Computed values

At the r2SCAN+rVV10 level, Sr5In4N2 (space group Immm, no. 71) shows a formation energy per atom of -0.66 eV per atom. At the G0W0@r2SCAN (with r2SCAN's spin-orbit coupling added) level, LaBi2O4Cl (space group P4/mmm) shows a calculated min. direct gap (G0W0, incl. SOC) of 2.70 eV and a calculated energy difference between the lowest direct and fundamental quasiparticle gaps (G₀W₀ including spin–orbit coupling) of 0.31 eV.